r2SCAN meta-GGA gives PdGe2Te4 (space group R-3m) a volume of 27.5 Å³/atom.
r²SCAN+rVV10 gives a Bi2NF3(100) slab (space group C2) (remark: perhaps lowered by a distortion) a surface energy σ of 0.42 J/m².
r2SCAN meta-GGA gives YTi6Rh3 (space group Pmma) a magnetic moment of 0.00 μB per atom.
HSE06 hybrid DFT gives CaPb(BO3)2 (space group R-3) a theoretical bandgap energy of 3.71 eV.
HSE06 hybrid DFT predicts that Ca3BiBr3 (space group Pm-3m) has a theoretical bandgap energy of 2.40 eV.
r2SCAN meta-GGA gives Cs2Li3InS4 (space group Ibam) a magnetic moment of 0.00 μB per atom.
r2SCAN meta-GGA gives Y2Al5C5 (space group P-6m2) a volume of 13.4 Å³/atom.
the study of a defect in HSE06 (on r²SCAN's structures) gives a F_{O} center in sodium orthosilicate (Na4SiO4) (space group P-1) a donor ionisation energy E_CBM − E_D from the HSE06 hybrid functional of 0.76 eV, a defect acceptor charge transition level (CTL) relative to E_V from the HSE06 hybrid functional of 4.28 eV and an ionisation energy of the defect's deepest level with respect to the nearer band edge (HSE06) of 0.76 eV.